Calculated properties

Calculations on a two-atom system of uncharged C and Sb in free space (lowest electronic state found, unrestricted calculation) with scalar-relativistic r2SCAN yield a spin-squared expectation value ⟨S²⟩ at 1.8 Å of 0.91.
Calculations on a two-atom system of uncharged Al and Tl in free space (lowest electronic state found, unrestricted calculation) with scalar-relativistic r2SCAN yield a spin-squared expectation value ⟨S²⟩ at 2 Å of 2.04, a spin-squared expectation value ⟨S²⟩ at 2.2 Å of 2.03 and a spin-squared expectation value ⟨S²⟩ at 2.4 Å of 2.02.